Computed values

formula & space group & system & functional & remark & result \\
\hline
inward diffusion of F at the Si-terminated C54-TiSi2(111) surface & - & axes a < b < c, the most weakly bound atom of an adsorbed layer of 4.4 F atoms/nm² (3 per cell), with the others left on the surface, from its most stable site up to 2.15 Å deep to that 2.15 to 4.3 Å deep & rev-vdW-DF2 + harmonic transition-state theory & not checked against measurements; the clean surface is partly reconstructed; a lower route may have been missed & log10 of the rate constant in s⁻¹ (200 °C) 8.9; log10 of the rate constant in s⁻¹ (300 °C) 9.6; log10 of the rate constant in s⁻¹ (400 °C) 10.1 \\
dehydrated amorphous SiO2 with 1.4 free OH groups per nm² and strained, exposed Si atoms & - & reaction SiH4 → SiH3* + H*, in-plane cell area 1.45 nm² & r²SCAN+rVV10 & one patch of a glass that a learned potential made; the slab has a lower form & length of the new H-Si bond in the product 1.46 Å; length of the new Si-O bond in the product 1.64 Å \\
a free-standing (011) film of 8 cation layers cut from polar orthorhombic (Pca21) HfO2 & - & polar axis c, at +1.5% biaxial strain, with 1 × (OH⁻ added on the positive face and H⁺ added on the negative face) per 38 Å² cell & r²SCAN+rVV10 & not checked against measurements & mean cation Bader charge in cation layer 1 (counted from the polarization's positive face) 2.61 e; mean cation Bader charge in cation layer 2 (counted from the polarization's positive face) 2.65 e; mean cation Bader charge in cation layer 3 (counted from the polarization's positive face) 2.66 e; mean cation Bader charge in cation layer 4 (counted from the polarization's positive face) 2.66 e; mean cation Bader charge in cation layer 5 (counted from the polarization's positive face) 2.67 e; mean cation Bader charge in cation layer 6 (counted from the polarization's positive face) 2.66 e \\
amorphous InGaZnO4 & - & H atom (of a hydroxyl; nearest O at 0.975 and 2.26 Å; its O has Ga at 1.98 Å (which has 5 O), In at 2.21 Å (5 O), In at 2.54 Å (6 O)) at interstitial H (charge +1; as a hydroxyl; nearest metals Ga at 2.5 Å, In at 2.7 Å, In at 2.8 Å, Ga at 3.1 Å and In at 3.1 Å) & HSE06 on r²SCAN geometries & such values missed their lab check, which had only other elements; a learned potential made the glass & quadrupole coupling C_Q of ²H 0.271 MHz; field-gradient asymmetry η 0.03 \\
reaction NiCp2(g) + Si2H6(g) → NiSi2(s) + 2 CpH(g) + 2 H2(g) & - & - & CCSD(T) with measured sublimation enthalpies and rev-vdW-DF2's formation energy of the solid & - & reaction enthalpy at 298 K -1.90 eV \\
gas-phase DEA reaction SF4Cl + e⁻ → SF4 + Cl⁻ & - & - & ωB97M-V//ωB97X-D3(BJ) & not checked against measurements & thermochemical threshold energy at 0 K -3.42 eV \\
surface reaction CH3N(CH)CH2(ads) + O(ads) → CH3N(C)CH2(ads) + OH(ads) on Mo(110) & - & - & rev-vdW-DF2 & not checked against measurements & reaction energy (each species adsorbed separately) 0.75 eV \\
non-polar orthorhombic (Pbcn) HfO2 with Gd on 6.25% of the cation sites, Ce on 3.12% of the cation sites and compensating vacancies on 1.56% of the O sites & - & stress-free, one quasi-random Hf29Gd2CeO63 cell & r²SCAN+rVV10 & - & volume per cation site 36.66 Å³ \\
RuAl (ruthenium monoaluminide) & Pm-3m & vacancy-mediated germanium diffusion, occupying the Al lattice site, associated with a missing Al atom & optB86b-vdW on r²SCAN geometries & not checked against measurements; a structure wasn't relaxed in its final electronic state; the vacancy wasn't relaxed in its final electronic state & solute-vacancy binding energy (positive if they attract) 0.09 eV \\
α-aluminium oxide & R-3c & Ir_i, spin-polarized, total moment 0 μB at charge state +1 and 1 μB at charge state 0 & DD-r²SCAN & one charge is never the lowest (negative U); from an extrapolated curve; such barriers missed their lab check, and real ones can be far lower & classical capture barrier from the configuration-coordinate curves (electron capture at charge +1) 0.29 eV \\
electron-induced heterolytic cleavage TaO2(OH) → TaO(OH)⁺ + O⁻ in the gas phase & - & - & CCSD(T)//ωB97X-D3(BJ) & not checked against measurements & thermochemical threshold energy at 0 K 12.83 eV \\
gas-phase dissociative electron attachment e⁻ + SeMeBr → SeBr⁻ + CH3 & - & - & PBE0-D3(BJ)//ωB97X-D3(BJ) & not checked against measurements & thermochemical threshold energy at 0 K 0.17 eV \\